Computed values

Formula, System, Method, Remark, Result
a Ga vacancy with added H near the interface of Al2O3 on GaN(0001), "3.4 Å into the GaN from interface 1, the Ga face, (0001), of GaN against Al2O3", HSE06, one site in one model; the defect moves or rebonds away from this site; this method missed its lab check, "isotropic N-14 hyperfine coupling constant of the atom with the largest spin density, charge state +5 91.3 MHz"
nitrogen substituting for oxygen together with added hydrogen near the amorphous Al2O3/amorphous InGa3Zn2O8 interface, "6.3 Å deep in a-InGa3Zn2O8, measured from interface 1", HSE06, one site in one model; this method missed its lab check, "isotropic N-14 hyperfine coupling constant of the atom with the largest spin density, charge state +3 37.7 MHz"
V_Ga near the interface of Al2SiO5 with the (0001) face of GaN, "6.1 Å into the GaN from interface 1 (Ga-face (0001) GaN against Al2SiO5), site bonded to 4 N", HSE06, one site in one model; this method missed its lab check, "isotropic N-14 hyperfine coupling constant of the atom with the largest spin density, charge state -1 18.9 MHz"